{"compound": "Si dangling bond bonded to two C atoms and one N atom near the interface between nitrided SiO2 and 4H-SiC(11-20)", "system": "0.6 Å into the 4H-SiC from interface 2, total charge -1, reaction: Si-H → H in one of that atom's back bonds", "method": "HSE06", "remark": "one path at one site in one model; the bonds that change differ from those named; this method missed its lab check", "energy of the transition state relative to the neutral passivated site alone and an electron at the conduction edge of 4H-SiC [eV]": 3.05, "energy of the final state relative to the neutral passivated site alone and an electron at the conduction edge of 4H-SiC [eV]": 2.72}